{"formula": "Ca3Hf3Cd2C2", "sg": "P-4m2", "xc": "WC", "remark": "doubtful: it includes the strain energy of another functional's geometry", "formation energy from the elements [eV/atom]": -0.1}